{"formula": "aniline adsorbed on a free monolayer of MoS2, with one top S in 16 missing", "case": "coverage 0.72 per nm², intact", "xc": "r2SCAN+rVV10", "closest-contact distance between adsorbate C and surface S atoms not bonded to each other [Å]": 3.36}